L12 LaSn$_3$ by RPBE + Boltzmann transport with electron-phonon scattering (remark: the same calculation in r2SCAN missed its lab check) → electron-phonon resistivity ρ$_e$-ph at T = 295 K 24.1 uOhm cm, phonon-limited electron mean free path at 295 K, calculated as ρλ divided by the phonon-limited resistivity 4.13 nm
gaseous SeF6, name: selenium hexafluoride by r2SCAN-D4//ωB97X-D3(BJ) (remark: this method's mean absolute error is over its lab check's limit) → adiabatic electron affinity EA_ad 3.55 eV
SiO$_2$ (amorphous, OH surface density 4.1/nm²), etch step (*O)SiF3 + HCOOH(g) → *OH + SiF3(OCHO)(g) (HCOOH breaking the last Si-O back bond; once the site has reacted with 2 HF), initial d(Si-F) = 1.56, 1.57, 1.57 Å and d(Si-O) = 1.60 Å at the reacting Si, 1.60 Å bond broken, cell area 1.45 nm² by rev-vdW-DF2//r2SCAN+rVV10 (remark: r2SCAN+rVV10 missed its lab check on barriers; a higher saddle may lie on the way; one patch of a glass that a learned potential made; one site of one small amorphous model; the saddle covers only a later part of the step; the saddle covers only part of the step; the surface is metastable, as it has a lower form) → transition-state energy relative to the adsorbed products 0.11 eV
amorphous oxide with a metal composition of In:Ga:Zn = 10:1:1, O atom (neighbours In at 2.08 Å (which has 6 O), In at 2.12 Å (5 O), In at 2.17 Å (5 O)), quenched sample no. 4, free of defects, convolved with a 1 eV broadening function, energies calibrated on the observed peak of ZnO by r2SCAN with a full core hole (remark: not checked against measurements; a learned potential made the glass) → maximum cross-section σ$_{max}$ of the 1st of 5 O K-edge absorption peaks 1.10 Mb, peak absorption cross section at the oxygen K edge (2nd peak out of 5) 0.58 Mb, σ$_{abs}$ at the 3rd of 5 O K-edge peaks 0.59 Mb, O K-edge absorption cross section at the 4th of 5 peaks 0.56 Mb, O K-edge absorption cross section at the 5th of 5 peaks 0.47 Mb
Pt2Al3 (space group P-3m1, trigonal), off-center Cl on Al's site, Al 2d site by RPBE + defect scattering theory (remark: not checked against measurements) → Δρ$_0$,avg/c in the dilute limit 33.4 μΩ cm per at.%
the reaction CH* → C* + H* on Al/Ir-terminated IrAl(110) by RPBE//rev-vdW-DF2 (remark: the surface itself rearranges) → energy barrier for the surface reaction from the adsorbed initial state 1.56 eV
diamond cubic Si (space group Fd$\bar{3}$m), Au–O complex ($\mathrm{Au_{Si}}$–$\mathrm{O_{i}}$), q = -1 by r2SCAN (remark: such values missed their lab check; one k-point can split like atoms by about 0.3 eV; the frozen core may make Si's shifts 10 to 20% too large) → Si 2p binding energy shift relative to defect-free bulk in the initial-state approximation (single atom 1.4 Å from the defect centre) 0.48 eV, initial-state Si 2p core-level shift (CLS) in binding energy vs. pristine bulk, mean over 2 atoms 2.8 Å from the defect centre -0.83 eV, Si 2p binding energy shift relative to defect-free bulk in the initial-state approximation (single atom 2.9 Å from the defect centre) 0.20 eV, initial-state Si 2p core-level shift (CLS) in binding energy vs. pristine bulk, mean over 2 atoms 3.3 Å from the defect centre -0.39 eV, Si 2p binding energy shift relative to defect-free bulk in the initial-state approximation (single atom 3.4 Å from the defect centre) -0.13 eV, initial-state Si 2p core-level shift (CLS) in binding energy vs. pristine bulk, mean over 2 atoms 3.8 Å from the defect centre -0.41 eV
the reaction cyclo[C(CH3)(O)CHCHCHCH]* → (MeCp)* + O* on Ir(111) by RPBE//rev-vdW-DF2 → energy barrier for the surface reaction from the adsorbed initial state 1.02 eV
N on O's site in amorphous In-Ga-Zn oxide (In:Ga:Zn = 2:2:1), at an O site originally bonded to In at 2.10 Å, In at 2.11 Å, In at 2.16 Å, In at 2.65 Å, Fermi level at the conduction band minimum, against ½N2 and ½O2 by DD-PBE0 (remark: a learned potential made the glass; not checked against measurements, and a related check on crystals missed; a single hole may be bound too weakly; one site in one model) → defect formation energy, q = 0 4.71 eV
transfer of 2 BeCl$_2$ units from the solid to the gas phase as Be$_2$Cl$_4$, chain structure, space group Ibam, 2 formula units per primitive cell by rev-vdW-DF2 (remark: this method missed its lab check on differences between like compounds; this functional's sublimation energies depend on the pseudopotentials) → magnitude of the static lattice energy (vibrations neglected) 159.6 kJ mol⁻¹, ΔH$_{sub}$(298 K) 155.7 kJ mol⁻¹
Mo interstitial in a-GeSe$_2$, in charge state 0, mean value across supercells by r2SCAN (remark: a learned potential made the glass; an electronic state is unsure; a saddle is unconfirmed) → Bader charge of Mo at the transition state of migration 1.20 e, net spin moment at the migration saddle point 0.7 μB, d$_{NN}$(Mo) at the migration transition state 2.36 Å, saddle-point strain energy of the amorphous network during migration 6.06 eV
gas-phase dissociative ionization e⁻ + LaCl3(NCMe) → LaCl3 + MeCN⁺ + 2 e⁻, NCMe: acetonitrile by B2GP-PLYP-D3(BJ)//ωB97X-D3(BJ) (remark: not checked against measurements) → thermodynamic threshold (T = 0 K) 13.30 eV
the gas-phase reaction MoO2Cl2(OMe2) → MoO2Cl2 + Me2O by CCSD(T)//PBE0-D3(BJ) → enthalpy of bond dissociation at 298 K 50.6 kJ mol⁻¹
a free-standing (0001) film of 9 cation layers cut from layered hexagonal (P63/mmc) AlN, indexed on a 3.3 × 3.3 × 4.1 Å cell, bare by one-shot HSE06 on r2SCAN+rVV10 orbitals and geometries (remark: not checked against measurements; the k-mesh can miss a band edge) → energy from the valence band maximum to the vacuum level (average of both surfaces) 5.89 eV, χ (mean of both faces) 1.44 eV, calculated energy gap (counting any surface states) 4.45 eV
Ni$_2$P (space group P$\bar{6}$2m), at the r2SCAN equilibrium geometry by LAK → ρλ along the a axis at constant λ 12.3 ×10⁻¹⁶ Ω m², ρλ along the c axis at constant λ 14.7 ×10⁻¹⁶ Ω m², resistivity-mean free path product ρλ in the constant-λ approximation (from the orientationally averaged conductivity) 13.0 ×10⁻¹⁶ Ω m²
molybdenite (MoS$_2$) (space group P6$_3$/mmc), Bi substitutional on Mo (BiMo) by DD-RSH-CAM (remark: this method missed its lab check on levels) → ZPL energy for electron capture by the 0 charge state 0.98 eV, Franck–Condon relaxation energy on electron trapping by the 0 charge state 0.03 eV, vertical emission energy for radiative electron capture by the 0 state 0.95 eV, emission bandwidth at 300 K for electron capture by a center of charge 0 0.09 eV
gas-phase oxidative-addition reaction [Rh(acac)(CO)] + H$_2$O → [RhH(acac)(OH)(CO)], acac: acetylacetonate by ωB97X-D3(BJ) → Hirshfeld atomic charge q(Rh) in the product 0.45 e
H-terminated Si$_{0.5}$Ge$_{0.5}$(100)-(2×1) (one H per dimer atom), C atom (in C2H5O; bonded to 3 H and C) of reacted MeCHO (turned into C2H5O (with H from the slab, on Si)), adsorption density 0.82 nm⁻² by r2SCAN ΔSCF on r2SCAN+rVV10 geometries (remark: not checked against measurements; one random arrangement of the alloy; other products may be lower) → core-level C 1s binding-energy shift (relative to C bonded to 3 H and C in gaseous MeCHO) -1.83 eV, initial-state part of the C 1s shift (relative to C bonded to 3 H and C in gaseous MeCHO) -0.39 eV, final-state (screening) part of the C 1s shift (relative to C bonded to 3 H and C in gaseous MeCHO) -1.44 eV
beta-Si$_3$N$_4$, As substitutional on Si (AsSi), spin-polarized, total moment 1 μB at charge state 0 and 0 μB at charge state -1, not the lowest-energy structure but a metastable one at charge state -1 by HSE06 (remark: one charge is never the lowest (negative U)) → configuration coordinate displacement ΔQ for the 0/-1 transition 3.50 amu^½ Å, max. atomic displacement, 0/-1 0.66 Å
reaction Ru(C2H5)Cp(CO)* → RuCp(CO)* + C2H5* on Ru(10-15) by optB88-vdW//rev-vdW-DF2 (remark: this method puts whole depositions too far uphill) → ΔE$_{rxn}$ (species adsorbed separately) -0.67 eV
AlSb (space group F-43m), Sn on Sb's site, charge -1, no free-carrier scattering, 1e20 defects/cm³ by PBEsol (partly with r2SCAN force constants) + T-matrix and Boltzmann transport (remark: the same calculation in r2SCAN missed its lab check on dopants that give free carriers; the defect's scattering is probably a little low; the change in the bonds probably reaches beyond the atoms calculated) → mean defect-induced phonon scattering rate at 0.5 THz 0.0079 ns⁻¹, mean defect-induced phonon scattering rate at 1 THz 0.16 ns⁻¹, mean defect-induced phonon scattering rate at 1.5 THz 7.0 ns⁻¹, mean defect-induced phonon scattering rate at 2 THz 20 ns⁻¹, mean defect-induced phonon scattering rate at 3 THz 4.7 ns⁻¹
cubic GaAs, Ge substitutional on Ga (GeGa), defects of charge +1 at 1 × 10²⁰ cm⁻³, no scattering by free electrons or holes by r2SCAN + T-matrix and Boltzmann transport (remark: this method missed its lab check on dopants that give free carriers; the defect's scattering is probably a little low) → lattice contribution to thermal conductivity at 300 K including boundary scattering with L$_b$ = 20 nm 6.85 W/(m K), lattice contribution to thermal conductivity at 300 K including boundary scattering with L$_b$ = 100 nm 15.5 W/(m K), lattice contribution to thermal conductivity at 300 K including boundary scattering with L$_b$ = 1000 nm 29.3 W/(m K)
monoclinic (P21/c) HfO2 with Er on 6.25% of the cation sites and compensating vacancies on 1.56% of the O sites, clamped to the polar phase's (001) plane at 0% biaxial strain, in its own lowest orientation, one quasi-random Hf30Er2O63 cell by r2SCAN+rVV10 → mean net Bader charge of Er 2.20 e, mean net Bader charge of Hf 2.72 e, mean net Bader charge of O -1.36 e
S substituting for Si at the coincidence interface of tetragonal MoSi2(110) with Ti(0001), substituting on the most open Si site, one solute atom per 0.71 nm², matched at 4:9 surface cells, rotated by 0.1°, Ti strained by 2.8% and 2.5% by r2SCAN (remark: not checked against measurements; an idealized interface, with no sites tried inside the Ti; a lower structure may exist; a lower, rearranged form isn't counted) → segregation energy relative to a substitutional site in bulk MoSi$_2$ (negative = favorable segregation) -1.31 eV